DFT results

a free-standing (010) film of 6 cation layers cut from polar orthorhombic (Pca21) Hf0.5Zr0.5O2, polar axis c, Hf and Zr in alternate planes, with 2 HF taken up on each face per 27 Å² cell
functional: one-shot HSE06 on r²SCAN+rVV10 orbitals and geometries
remark: this method missed its lab check; sensitive to the arrangement of H; the k-mesh can miss a band edge
IE from the bulk valence band edge (two-face mean): 8.68 eV